According to DFT (r2SCAN), an In atom (bonded to 5 O; 3.47 Å from the defect) at interstitial H (charge +1; as a hydroxyl; nearest metals In at 2.6 Å, In at 2.6 Å, In at 2.9 Å, Ga at 3.1 Å and In at 3.1 Å) in InGaZnO4 (amorphous, low density, 5.24 g/cm³) (remark: such values missed their lab check, which had only other elements; a learned potential made the glass) has a C_Q (e²qQ/h) of ¹¹⁵In of -288 MHz and a η_Q of 0.65.